DFT results

We ran HSE on tetragonal Ba2Ag3Se2S2 in I4/mmm (remark: doubtful: it includes the strain energy of another functional's geometry) and found that its formation energy from the elements is -1.05 eV atom⁻¹.
We ran r2SCAN+D3(BJ) on ZrPtS4 in C2/m and found that its formation energy from the elements is -1.12 eV atom⁻¹.
We ran r²SCAN on tetragonal KRbNaHoF6 in P42/mmc (remark: doubtful: it includes the strain energy of another functional's geometry) and found that its formation energy from the elements is -3.54 eV atom⁻¹.
When tetragonal In3Ga2Sb4As in I-4m2 is calculated with PET-OMat-S (machine-learned potential), the formation energy from the elements is -0.13 eV atom⁻¹.
When LiY2Cu2 in P4/mbm is calculated with HSE (remark: doubtful: it includes the strain energy of another functional's geometry), the formation energy from the elements is -0.15 eV atom⁻¹.
When Fe3Pt2Ni5 in P4/mmm is calculated with r²SCAN (remark: doubtful: it includes the strain energy of another functional's geometry), the formation energy from the elements is -0.08 eV atom⁻¹.
When WNb2Cr2N5 in Imm2 is calculated with r²SCAN (remark: doubtful: it includes the strain energy of another functional's geometry), the formation energy from the elements is -0.79 eV atom⁻¹.
When tetragonal PaAsSe in P4/nmm is calculated with AM05 (remark: doubtful), the formation energy from the elements is -1.14 eV atom⁻¹.
We ran MACE-MPA-0 (machine-learned potential) on monoclinic Pd4AuAgSn4 in Pm and found that its formation energy from the elements is -0.38 eV atom⁻¹.
We ran MACE-MPA-0 (machine-learned potential) on tetragonal Zr2N in I41/amd and found that its formation energy from the elements is -1.23 eV atom⁻¹.
We ran GGA-PBEsol on MgHg2S3 in Cc and found that its formation energy from the elements is -0.58 eV atom⁻¹.
We ran SG4 on orthorhombic W4IrRh3 in Fmm2 and found that its formation energy from the elements is -0.22 eV atom⁻¹.
When hexagonal Nb3MoCo3Al in P-6m2 is calculated with r²SCAN, the formation energy from the elements is 0.25 eV atom⁻¹.
We ran GGA-PBEsol on tetragonal Al5MoRh4 in P4/mmm and found that its formation energy from the elements is -0.87 eV atom⁻¹.
When trigonal NaMgBiI6 in P312 is calculated with DFT-LDA (remark: doubtful: it includes the strain energy of another functional's geometry), the formation energy from the elements is -1.16 eV atom⁻¹.
We ran HSE on hexagonal ReTe2 in P-6m2 (remark: doubtful: it includes the strain energy of another functional's geometry) and found that its formation energy from the elements is 0.13 eV atom⁻¹.